Calculated properties

We ran r²SCAN+rVV10 on orthorhombic RbPtUSe3 [Cmcm, No. 63] and found that its mean Bader charge on rubidium atoms is 0.81 e, its mean Bader charge on platinum atoms is -0.37 e, its mean Bader charge on uranium atoms is 1.90 e and its mean Bader charge on selenium atoms is -0.78 e.